{"formula": "(101) surface of α-cristobalite SiO2 with 4.9 Q³ silanols/nm²", "case": "band of the Si-O stretch of O bonded to Si and Zn (one mode per cell) at the reacting site after the step Zn-O-H* + Hf(NMe2)4 → Zn-O-Hf(NMe2)3* + HNMe2 (earlier: ZnMe2 binds at O-H and loses Me as CH4, then H2O replaces the grafted group's Me with OH, releasing CH4), 1.6 nm² surface cell", "xc": "rev-vdW-DF2", "remark": "such values missed their lab check in r2SCAN+rVV10; the product may have lower forms", "ω_harm [1/cm]": 1057}